DFT results

r2SCAN meta-GGA gives B1 Cu1 S1 Se1 (No. 9) a Se a-axis RMS displacement at 298 K of 0.069 Å, a b-axis RMS displacement of Se at 298 K of 0.070 Å, a root mean square atomic displacement (Se, ∥ c, 298 K) of 0.076 Å, a S a-axis RMS displacement at 298 K of 0.071 Å, a b-axis RMS displacement of S at 298 K of 0.071 Å and a root mean square atomic displacement (S, ∥ c, 298 K) of 0.068 Å.
r2SCAN meta-GGA gives CuMg2AlSe4 (I-42m) a root mean square atomic displacement (Cu, ∥ c, 298 K) of 0.149 Å, a u_rms of Cu perpendicular to c at 298 K of 0.140 Å, a root mean square atomic displacement (Mg, ∥ c, 298 K) of 0.116 Å, a u_rms of Mg perpendicular to c at 298 K of 0.118 Å, a root mean square atomic displacement (Al, ∥ c, 298 K) of 0.100 Å and a u_rms of Al perpendicular to c at 298 K of 0.103 Å.
r2SCAN meta-GGA predicts that Cd2 Cu1 O8 P2 (No. 2) has a Cu a-axis RMS displacement at 298 K of 0.076 Å, a b-axis RMS displacement of Cu at 298 K of 0.087 Å, a root mean square atomic displacement (Cu, ∥ c, 298 K) of 0.101 Å, a Cd a-axis RMS displacement at 298 K of 0.108 Å, a b-axis RMS displacement of Cd at 298 K of 0.091 Å and a root mean square atomic displacement (Cd, ∥ c, 298 K) of 0.090 Å.
r2SCAN meta-GGA gives PrPO4 (P21/c) a Pr a-axis RMS displacement at 298 K of 0.068 Å, a b-axis RMS displacement of Pr at 298 K of 0.065 Å, a root mean square atomic displacement (Pr, ∥ c, 298 K) of 0.066 Å, a P a-axis RMS displacement at 298 K of 0.061 Å, a b-axis RMS displacement of P at 298 K of 0.064 Å and a root mean square atomic displacement (P, ∥ c, 298 K) of 0.063 Å.
r2SCAN meta-GGA gives orthorhombic KCdF₃ (No. 62) a F a-axis RMS displacement at 298 K of 0.156 Å, a b-axis RMS displacement of F at 298 K of 0.159 Å and a root mean square atomic displacement (F, ∥ c, 298 K) of 0.153 Å.
r2SCAN meta-GGA predicts that Ba1 O8 P2 Pd1 (No. 148) has a root mean square atomic displacement (Ba, ∥ c, 298 K) of 0.120 Å, a u_rms of Ba perpendicular to c at 298 K of 0.087 Å, a root mean square atomic displacement (Pd, ∥ c, 298 K) of 0.070 Å, a u_rms of Pd perpendicular to c at 298 K of 0.054 Å, a root mean square atomic displacement (P, ∥ c, 298 K) of 0.074 Å and a u_rms of P perpendicular to c at 298 K of 0.063 Å.
r2SCAN meta-GGA gives Mg1 Na2 Sn1 (No. 194) a root mean square atomic displacement (Na, ∥ c, 298 K) of 0.147 Å, a u_rms of Na perpendicular to c at 298 K of 0.162 Å, a root mean square atomic displacement (Mg, ∥ c, 298 K) of 0.164 Å, a u_rms of Mg perpendicular to c at 298 K of 0.112 Å, a root mean square atomic displacement (Sn, ∥ c, 298 K) of 0.123 Å and a u_rms of Sn perpendicular to c at 298 K of 0.102 Å.
r²SCAN+U predicts that NiRhBO5 (P-1) has a Ni a-axis RMS displacement at 298 K of 0.060 Å, a b-axis RMS displacement of Ni at 298 K of 0.066 Å, a root mean square atomic displacement (Ni, ∥ c, 298 K) of 0.082 Å, a Rh a-axis RMS displacement at 298 K of 0.049 Å, a b-axis RMS displacement of Rh at 298 K of 0.051 Å and a root mean square atomic displacement (Rh, ∥ c, 298 K) of 0.050 Å.
r2SCAN meta-GGA gives Al2 C3 V5 (No. 166) a root mean square atomic displacement (V, ∥ c, 298 K) of 0.051 Å, a u_rms of V perpendicular to c at 298 K of 0.051 Å, a root mean square atomic displacement (Al, ∥ c, 298 K) of 0.060 Å, a u_rms of Al perpendicular to c at 298 K of 0.076 Å, a root mean square atomic displacement (C, ∥ c, 298 K) of 0.061 Å and a u_rms of C perpendicular to c at 298 K of 0.056 Å.
r²SCAN+U predicts that Fe1 O6 Sb1 Ti1 (No. 102) has a root mean square atomic displacement (O, ∥ c, 298 K) of 0.064 Å and a u_rms of O perpendicular to c at 298 K of 0.074 Å.
r2SCAN meta-GGA predicts that CaZrN2 (R-3m) has a root mean square atomic displacement (Ca, ∥ c, 298 K) of 0.064 Å, a u_rms of Ca perpendicular to c at 298 K of 0.065 Å, a root mean square atomic displacement (Zr, ∥ c, 298 K) of 0.060 Å, a u_rms of Zr perpendicular to c at 298 K of 0.060 Å, a root mean square atomic displacement (N, ∥ c, 298 K) of 0.065 Å and a u_rms of N perpendicular to c at 298 K of 0.067 Å.
r2SCAN meta-GGA predicts that wurtzstannite Cu₂MnGeS₄ has a Cu a-axis RMS displacement at 298 K of 0.125 Å, a b-axis RMS displacement of Cu at 298 K of 0.126 Å, a root mean square atomic displacement (Cu, ∥ c, 298 K) of 0.118 Å, a Mn a-axis RMS displacement at 298 K of 0.109 Å, a b-axis RMS displacement of Mn at 298 K of 0.117 Å and a root mean square atomic displacement (Mn, ∥ c, 298 K) of 0.111 Å.